DFT results

Q: What does HSE06-D3(BJ)//r2SCAN+rVV10 give for the reaction N-H* + Al(OiPr)3 → N-Al(OiPr)2* + iPrOH (first ligand exchange) on NH₂/NH-terminated β-Si₃N₄(0001) (6.0 and 6.0 nm⁻², respectively) (1.50 nm² cell)?
A: The theoretical thin-slab band gap with surface states for the starting surface is 4.14 eV, the pre-reaction HOMO level of the slab relative to E_vac is -4.87 eV, the lowest unoccupied eigenvalue of the slab prior to the step (E_vac = 0) is -0.73 eV, the theoretical electronic gap of the thin slab model with its surface states in the TS structure is 4.11 eV, the theoretical post-reaction bandgap of the thin slab with surface states included and any volatile product desorbed is 4.01 eV and the vacuum-aligned highest occupied eigenvalue of the slab in the final state without any gas-phase product is -4.83 eV.

Q: What does HSE06-D3(BJ)//r2SCAN+rVV10 give for the reaction La-O-H* + TiCl4 → La-O-TiCl3* + HCl (next cycle's ligand exchange; following O-H* + LaCp3 → O-La(C5H5)2* + CpH and then O-La(C5H5)2* + H2O → O-La(C5H5)(OH)* + CpH and then O-La(C5H5)(OH)* + H2O → O-La(OH)2* + CpH; the grafted La is bonded to two O and two OH of the surface) on (101) face of α-cristobalite (SiO₂) bearing 4.9 single silanols (≡Si–OH) per square nanometre (1.63 nm² cell) (remark: the starting surface has a lower form)?
A: The theoretical thin-slab band gap with surface states for the starting surface is 6.73 eV, the pre-reaction HOMO level of the slab relative to E_vac is -7.95 eV, the lowest unoccupied eigenvalue of the slab prior to the step (E_vac = 0) is -1.23 eV, the theoretical electronic gap of the thin slab model with its surface states in the TS structure is 3.99 eV, the theoretical post-reaction bandgap of the thin slab with surface states included and any volatile product desorbed is 5.11 eV and the vacuum-aligned highest occupied eigenvalue of the slab in the final state without any gas-phase product is -8.50 eV.

Q: What does HSE06-D3(BJ)//r2SCAN+rVV10 give for the etch step (*Ge)2GeF2 + H2O(g) → (*Ge)GeF2(OH) + *GeH (H2O breaking the Ge-Ge back bond; once the site has reacted with 1 F2) on (111)-oriented germanium in which every top surface atom carries one F atom (1.25 nm² cell) (remark: an adsorbed atom starts beneath the surface; its k-points omit Γ, so the gap may be too wide)?
A: The theoretical electronic band gap of the thin slab prior to the step, with surface states included is 1.84 eV, the E_HOMO (slab, before reaction, vs. vacuum) is -7.89 eV, the vacuum-referenced lowest unoccupied eigenvalue of the slab prior to the step is -6.05 eV, the theoretical thin-slab bandgap (transition state, surface states included) is 1.80 eV and the theoretical thin-slab energy gap with the products still on the surface, taking surface states into account is 1.84 eV.

Q: What does HSE06-D3(BJ)//r2SCAN+rVV10 give for the etch step H2O2(g) → H2O (near the surface, with no covalent bond to it) + O (on the site's own Si and its neighbour Si), with the surface's Si-Si (the named bond) parted (the first reaction of H2O2 near the Si-Si chain bond of (*Si)(*SiH)2SiH) on (110)-oriented silicon in which every top surface atom carries one H atom (1.25 nm² cell) (remark: its k-points omit Γ, so the gap may be too wide)?
A: The theoretical electronic band gap of the thin slab prior to the step, with surface states included is 2.51 eV, the E_HOMO (slab, before reaction, vs. vacuum) is -5.54 eV, the vacuum-referenced lowest unoccupied eigenvalue of the slab prior to the step is -3.03 eV, the theoretical thin-slab bandgap (transition state, surface states included) is 1.14 eV and the theoretical thin-slab energy gap with the products still on the surface, taking surface states into account is 2.47 eV.